{"compound": "orthorhombic Cu₂GeSe₃", "method": "PBEsol", "density of states within about 0.2 eV of the Fermi level [states/eV per atom]": 0.156}
{"compound": "Li₂O₆RuSn(100) surface", "space_group": "Pnn2", "system": "4.9 Å thick layer", "method": "PBEsol", "ionization energy [eV]": 5.83}